[PBEsol ΔSCF on r2SCAN+rVV10 geometries] clean In0.5Ga0.5As(110) slab, I atom (in H2ISi; bonded to Si) of reacted SiH2I2 (split into H2ISi (on As) and I (on In)), areal coverage of 0.69 per square nanometer (remark: its lab check passed, but had no case like this; the alloy is an ordered stand-in; other products may be lower): core-level I 3d5/2 binding energy (from the vacuum level of the adsorbate-free surface, calibrated to one measured line) = 625.24 eV